DFT results

According to GGA-PBE, a (112̄0) slab of BaSrCuO₂Br in R3m (thickness t = 4.1 Å) has an ionization energy of 3.16 eV.
At the DFT-LDA level, the (11-20) surface of BAlSb2 in R3m (8.1 Å film) shows an ionization energy of 4.93 eV.